Computed values

Formula; Symmetry; Functional; Remark; Result
Ni₆Au₃Zn₂Cu; C2/m, No. 12; vdW-DF-cx; doubtful: it includes the strain energy of another functional's geometry; E_f -0.03 eV atom⁻¹
TiIr2; Cmmm; PET-OMat-S (machine-learned potential); -; "Hill-averaged shear modulus GH 125.3 GPa; Young's modulus E in the Hill approximation 323.1 GPa; Voigt-Reuss-Hill Poisson ratio ν_VRH 0.289; longitudinal sound velocity vl (polycrystalline) 5.105 km s⁻¹; polycrystalline transverse sound velocity 2.781 km s⁻¹; Debye characteristic temperature from elastic data 376.4 K"